zircon (ZrSiO4), oxygen-site selenium
functional: r2SCAN
local magnetic moment on the Se atom in charge state +5, within its PAW sphere: 0.46 μ_B
local magnetic moment on the Se atom in charge state +3, within its PAW sphere: 0.49 μ_B
local magnetic moment on the Se atom in charge state +1, within its PAW sphere: 0.47 μ_B